When an In atom (bonded to 6 O; 2.60 Å from the defect) at interstitial H (charge -1; as a hydroxyl; nearest metals In at 2.6 Å, In at 2.8 Å, In at 2.8 Å, In at 2.8 Å and In at 2.8 Å) in amorphous In-Zn-O with In:Zn = 5:1 is calculated with DFT-r2SCAN (remark: not checked against measurements; a learned potential made the glass; it may ionize in a larger cell; metals trap two of the electrons, and in HSE06 such forms are almost never as stable as charge +1; includes a lasting rearrangement of the glass; without the cell's charged background, about 0.2 eV higher per unit of positive charge; with the core hole its sign may differ), the initial-state In 1s binding-energy shift (relative to its element's mean in the defect-free film) is 0.45 eV and the initial-state In 1s binding-energy shift (relative to the same atom without the defect) is 0.19 eV.
When an In atom (bonded to 6 O; 3.75 Å from the defect) at interstitial H (charge -1; as H on metal; nearest metals Zn at 1.7 Å, In at 1.9 Å, In at 2.2 Å, In at 2.8 Å and In at 3.2 Å) in amorphous In-Ga-Zn-O (In:Ga:Zn = 3:1:2) is calculated with DFT-r2SCAN (remark: not checked against measurements; a learned potential made the glass; usually not the lowest form at this charge; without the cell's charged background, about 0.2 eV higher per unit of positive charge; with the core hole its sign may differ), the initial-state In 1s binding-energy shift (relative to its element's mean in the defect-free film) is 0.08 eV and the initial-state In 1s binding-energy shift (relative to the same atom without the defect) is 0.01 eV.
We ran DFT-r2SCAN on an In atom (bonded to 5 O; 3.94 Å from the defect) at an O vacancy holding two H (charge 0; as two H on metals; the missing O was bonded to 4 In; nearest metals In at 2.1 Å, In at 2.2 Å, In at 2.4 Å, In at 2.9 Å and In at 3.9 Å) in amorphous form of In2O3 (remark: not checked against measurements; a learned potential made the glass; with the core hole its sign may differ) and found that its initial-state In 1s binding-energy shift (relative to its element's mean in the defect-free film) is 0.12 eV and its initial-state In 1s binding-energy shift (relative to the same atom without the defect) is -0.13 eV.
When an In atom (neighbours O at 2.07, 2.07, 2.12, 2.13 and 2.19 Å; nearest metal Zn at 2.92 Å; 2.51 Å from the defect) at interstitial H (charge +1; as a hydroxyl; nearest metals Ga at 2.5 Å, In at 2.5 Å, Ga at 2.8 Å, Zn at 2.9 Å and In at 2.9 Å) in amorphous In-Ga-Zn oxide (In:Ga:Zn = 2:1:3) is calculated with DFT-r2SCAN (remark: not checked against measurements; a learned potential made the glass; without the cell's charged background, about 0.2 eV higher per unit of positive charge; with the core hole its sign may differ), the initial-state In 1s binding-energy shift (relative to its element's mean in the defect-free film) is 0.13 eV and the initial-state In 1s binding-energy shift (relative to the same atom without the defect) is 0.36 eV.